Simulation summary

RPBE at r²SCAN's lattice predicts that a vacant C site adjacent to a N-for-C substitution (Va_C–N_C) in 3C-silicon carbide (space group F-43m, No. 216) (3C polytype, charge 0, Cs symmetry, atom: the defect's N, with 3 Si as neighbours) has an Einstein frequency along the stiffest axis (all other atoms fixed) of 696 cm⁻¹.